Calculated properties

With DFT (PBEsol), we obtain for TaNb₆Sb(201) in Pm3̄, No. 200 an E_vac − E_F of 4.22 eV.
Calculations on KRh₂P₂(001) in I4/mmm, No. 139 with r2SCAN meta-GGA yield an E_vac − E_F of 1.13 eV.
Calculations on BaPd₃Au₂(202̄1) in P6/mmm, No. 191 with r2SCAN meta-GGA yield an E_vac − E_F of 3.80 eV.
Calculations on Ti₅Ir(131) in Cmmm, No. 65 with r2SCAN meta-GGA yield an E_vac − E_F of 4.15 eV.
Calculations on the (013) surface of NbV3C2 in Imma with r2SCAN+rVV10 yield an E_vac − E_F of 4.37 eV.
With r2SCAN meta-GGA, we obtain for HfTi₃(101̄0) in P6₃/mmc, No. 194 an E_vac − E_F of 3.85 eV.
With r2SCAN meta-GGA, we obtain for SrCa₂Ag(041) in Cmcm, No. 63 an E_vac − E_F of 2.55 eV.
With r2SCAN meta-GGA, we obtain for the (110) surface of Ti2CrRh in P4/mmm an E_vac − E_F of 4.33 eV.
With r2SCAN meta-GGA, we obtain for LaCuSb₂(111) in P4/nmm, No. 129 an E_vac − E_F of 3.76 eV.
With r2SCAN meta-GGA, we obtain for UCoAs₂(102) in P4/nmm, No. 129 an E_vac − E_F of 3.86 eV.
With r2SCAN meta-GGA, we obtain for the (103) surface of Li2PrGe2 in I4/mmm an E_vac − E_F of 3.45 eV.
Calculations on L12 Pd₃Au(110) with r2SCAN meta-GGA yield an E_vac − E_F of 4.95 eV.